First-principles data

We ran HISS on a (010)-oriented surface of σ-nickel diphosphate (thickness t = 9.8 Å) (remark: not the ground state; doubtful: it includes the strain energy of another functional's geometry) and found that its surface energy per unit area is 0.65 J/m2.

When Ag3TeSe3F (R3m) is calculated with SevenNet-0 (machine-learned potential), the elastic stiffness coefficient c44 is 3.22 GPa, the highest Γ-point phonon frequency of the simulation cell is 218.6 cm^-1, the ν (Hill average) is 0.436, the longitudinal sound velocity v_l (polycrystalline) is 2.572 km s⁻¹, the polycrystalline transverse sound velocity is 0.866 km s⁻¹ and the θ_D^el is 97.95 K.

We ran DFT-r2SCAN on neutral Y_Ru (site 1 of 2) in Y3RuO6 (R-3, no. 148) (relative to the pure elements, supercell of 40 atoms) (remark: doubtful: it includes the strain energy of another functional's geometry) and found that its ΔE_f is -2.77 eV.

When a (001)-oriented surface of Sr3Au4Cu2 (C2/m, no. 12) (thickness t = 8.4 Å) is calculated with optB88-vdW, the work function is 3.49 eV.

We ran DFT-r2SCAN on a (110)-oriented surface of Sc4AgCu (P4/mmm, no. 123) (thickness t = 4.6 Å) and found that its surface energy per unit area is 1.16 J/m2.

We ran DFT (LDA) on a (100)-oriented surface of Ir3Co (I4/mmm, no. 139) (thickness t = 3.7 Å) and found that its work function is 5.36 eV.

When Fe_Mn in Cs2LiMnO4 (Cmc21, no. 36) (1/4 substitution) is calculated with DFT-HSE06, the cell parameter a is 5.966 Å, the cell length b is 12.29 Å, the unit-cell parameter c is 8.223 Å, the ⟨d_NN⟩ (dopant site, 4-fold coordination) is 1.700 Å and the relative change in volume per atom is -0.127 %.

We ran DFT-HSE06 on Cl_O (site 4 of 8) in NbWV2O8 (Cm, no. 8) (1/24 substitution) (remark: doubtful: it includes the strain energy of another functional's geometry) and found that its ΔE_sub is 3.56 eV.

When a neutral As vacancy (site 5 of 5) in Ga6As5Sb (P3m1) (36-atom cell, from the pure elements) is calculated with DFT (LDA) (remark: doubtful: it includes the strain energy of another functional's geometry), the ΔE_f is 3.20 eV.

We ran DFT (LDA) on Al_Zn in MgSc2Zn (P4mm, no. 99) (1/8 substitution) (remark: doubtful: it includes the strain energy of another functional's geometry) and found that its ΔE_sub is -0.11 eV.

We ran DFT-PBEsol on a (110)-oriented surface of Zr3Fe2Cu (P4/mmm, no. 123) (thickness t = 4.4 Å) (remark: doubtful) and found that its average DOS within approximately ±0.2 eV of the Fermi level is 0.924 states/eV per atom.

When Mo4CoGaSe5S3 (Cm, no. 8) is calculated with DFT-HSE06, the largest local spin magnetic moment μ_spin is 1.677 Bohr magnetons.